Computed values

| Crystal | Space group | Functional | Longitudinal sound speed of a polycrystal [km/s] | Shear sound speed of a polycrystal [km/s] | Debye temperature from the elastic constants [K] |
|---|---|---|---|---|---|
| cubic MgSc2O4 | Fd-3m | r2SCAN, from the elastic constants | 8.64 | 4.78 | 690 |
| monoclinic Cu(C4H4N2)(NO3)2·2H2O | C2/c | r2SCAN+rVV10, from the elastic constants | 4.68 | 2.55 | 391 |